Within PET-OMAD-S (machine-learned potential), Pb2HgS3 (space group C2/m) is found to have an incompressibility of 44 GPa. Within r2SCAN+D3(BJ), a neutral V_{O} center (site 4 of 5) in La3Ti4O12 (space group Amm2) (38-atom cell) is found to have a density of states within about 0.4 eV of the Fermi energy of 0.316 states/eV per atom. A neutral V_{O} center (site 1 of 2) in Ca3TaO6 (space group R-3) (40-atom cell) was studied in DFT (PBEsol), where its density of states within about 0.4 eV of the Fermi energy equals 0.757 states/eV per atom. Within HSE12s, the (1 0 0) surface of HfMoGe (space group Pnma) (10.4 Å film) (remark: doubtful: it includes the strain energy of another functional's geometry) is found to have a surface formation energy of 3.02 J m-2. Within DFT-LDA, a neutral V_{Ge} center (site 5 of 8) in Sn7SiGe8 (space group Cm) (48-atom cell, from the pure elements) (remark: doubtful: it includes the strain energy of another functional's geometry) is found to have an E_form of 1.10 eV. A Cu_{Rh} center in MgRhPtAl (space group F-43m) (1 in 8) was studied in r2SCAN+SOC, where its density of states within about 0.4 eV of the Fermi energy equals 0.364 states/eV per atom. Mg2RuIn (space group P63/mmc) was studied in rev-vdW-DF2, where its density of states within about 0.2 eV of the Fermi energy equals 0.540 states/eV per atom. Within MS1, a neutral V_{Cd} center in PbCdSTe (space group Pmm2) (32-atom cell) (remark: doubtful: a reported test of magnetic order or of stability may not show what is said of it) is found to have a calculated largest gap near E_F of 0.542 eV and a calculated energy gap between occupied and unoccupied states of 0.542 eV. Within r2SCANh, In3N2P (space group Cc) is found to have a calculated largest gap near E_F of 0.376 eV and a calculated energy gap between occupied and unoccupied states of 0.376 eV. Within HSE06 hybrid DFT, Pd2AgSn (space group Fm-3m) (remark: doubtful: it includes the strain energy of another functional's geometry) is found to have an enthalpy of formation of -0.53 eV/atom. Within rev-vdW-DF2, HfSnTe2 (space group P4mm) (remark: doubtful: the cell and its end members may not have kept one structure) is found to have an excess enthalpy over a mechanical mixture of P4/nmm HfTe and P4/nmm SnTe of 283.6 meV per atom. Within AM05, Ge substituting for Ga in La3Ga4Cl (space group I4/mcm) (1 in 16) is found to have a density of states within about 0.4 eV of the Fermi energy of 0.421 states/eV per atom. Ba3SrO4 (space group Cmmm) was studied in DFT-LDA (remark: doubtful), where its electron band mass equals 0.49 m_e. The (10-11) surface of Ta7V6 (space group R-3m) (12.9 Å film) was studied in r2SCAN+rVV10, where its surface formation energy equals 3.11 J m-2. MgTbNi (space group Cmcm) was studied in HSEsol, where its net magnetization equals 2.13 μB per atom. The (11-20) surface of K2Na2HgAs2 (space group R-3m) (10.6 Å film) was studied in r2SCAN meta-GGA, where its calculated minimum direct band gap equals 0.963 eV.